Simulation summary

1. scheelite lutetium orthovanadate, copper atom occupying a vanadium lattice site (Cu_V), 1 in 4: DFT (PBEsol) net spin magnetic moment per cell 2 Bohr magnetons, maximum spin magnetic moment on a single atom 0.519 Bohr magnetons
2. Al₆GaSb₇ [R3m], neutral aluminum monovacancy (V_Al) (site 5 of 6), 42-atom cell: DFT (r2SCAN) (remark: doubtful: the moment doesn't fit the electron count, so bands are partly filled on this k-mesh) net spin magnetic moment per cell 1.222 Bohr magnetons, maximum spin magnetic moment on a single atom 0.162 Bohr magnetons
3. InPO4 [I41/amd], Pb substituting for In, 1 in 8: r2SCAN+rVV10 net spin magnetic moment per cell 1 Bohr magnetons, maximum spin magnetic moment on a single atom 0.297 Bohr magnetons
4. Cd₂MgSe₄Zn [Pm], neutral hydrogen in an interstitial position (Hᵢ), 32-atom cell: DFT (r2SCAN) net spin magnetic moment per cell 1 Bohr magnetons, maximum spin magnetic moment on a single atom 0.158 Bohr magnetons
5. 6H-silicon carbide [P6₃mc], iridium atom occupying a silicon lattice site (Ir_Si) (site 2 of 3), 1 in 24: AM05 (remark: doubtful: the moment doesn't fit the electron count, so bands are partly filled on this k-mesh) net spin magnetic moment per cell 0.500 Bohr magnetons, maximum spin magnetic moment on a single atom 0.186 Bohr magnetons
6. rutile stannic oxide [P4₂/mnm], sodium atom occupying a tin lattice site (Na_Sn), 25% Na: WC net spin magnetic moment per cell 2.998 Bohr magnetons, maximum spin magnetic moment on a single atom 0.452 Bohr magnetons
7. NaSr2InBr6 [R3], neutral Br vacancy (site 2 of 2), 30-atom cell: DFT (r2SCAN) net spin magnetic moment per cell 1 Bohr magnetons, maximum spin magnetic moment on a single atom 0.178 Bohr magnetons
8. F₆MoSr [P312], lutetium atom occupying a strontium lattice site (Lu_Sr), 1 in 6: DFT (PBEsol) net spin magnetic moment per cell 13 Bohr magnetons, maximum spin magnetic moment on a single atom 1.315 Bohr magnetons
9. AlGaIn₂Sb₄ [P-4m2], neutral antimony-on-indium antisite (Sb_In) (site 3 of 3), 32-atom cell: r2SCAN+D3(BJ) net spin magnetic moment per cell 0.000 Bohr magnetons, maximum spin magnetic moment on a single atom 0.000 Bohr magnetons
10. Ba2LaRuO6 [P-1], Lu substituting for Ba, 25% Lu: DFT (PBEsol) (remark: not the ground state) net spin magnetic moment per cell 5 Bohr magnetons
11. BaF₅La [C2/c], neutral lanthanum-on-barium antisite (La_Ba), 28-atom cell: optB88-vdW net spin magnetic moment per cell 1 Bohr magnetons, maximum spin magnetic moment on a single atom 0.447 Bohr magnetons
12. Ba2H3Br [P-3m1], O substituting for H (12-fold site), 8.33% O: DFT (PBEsol) (remark: doubtful: the moment doesn't fit the electron count, so bands are partly filled on this k-mesh) net spin magnetic moment per cell 0.556 Bohr magnetons, maximum spin magnetic moment on a single atom 0.079 Bohr magnetons